tetragonal Cd$_{2}$SSe (P4/mmm, No. 123) was studied in LDA, where its density of electronic states g(E) within roughly 0.2 eV on either side of the Fermi level equals 0.248 states/eV per atom and its avg. Fermi velocity v$_{F}$ equals 3.624 10⁵ m/s.

Within MS1, orthorhombic Zr$_{2}$BAs (Cmcm, No. 63) is found to have a density of electronic states g(E) within roughly 0.2 eV on either side of the Fermi level of 0.378 states/eV per atom.